When Nb₆CuAsP (P6̄) is calculated with LDA (remark: doubtful: it includes the strain energy of another functional's geometry), the Nb₆CuP₂–Nb₆CuAs₂ mixing energy (P6̄2m endmembers as reference) is -17.64 meV/atom.